{"formula": "hydroxylated α-cristobalite SiO2(101) (single silanols, 4.9 OH/nm²)", "case": "band of the bend of OH bonded to Si (mixed with the Si-O stretch of OH bonded to Si; motion of the slab's own bonds; one mode per cell) at the reacting site before the step O-H* + Hf(MeCp)2Me(OMe) → O-Hf(MeCp)2Me* + MeOH, cell area 1.6 nm²", "xc": "r2SCAN+rVV10", "share of the named motion in the band [%]": 63}